DFT results

At the HSE level, the Nb₃V₄Sn₂ (112̄0) surface [P3̄m1, no. 164] (6.7 Å thick) shows a work function Φ of 4.33 eV. According to HSEsol, the Fe₄Rh₅Zn (110) surface [P4/mmm, no. 123] (4.2 Å thick) has a net spin moment of 1.88 μ_B/atom. According to GGA-PBEsol, Ba_Ti in C15 TiCo₂ [Fd3̄m, no. 227] (1-in-8 replacement) has a substitution energy of 3.95 eV. At the rVV10 level, a sheet of BiTeSe4 [P2/m] (1 layer) shows a DOS near EF (about ±0.2 eV) of 0.633 states/eV per atom.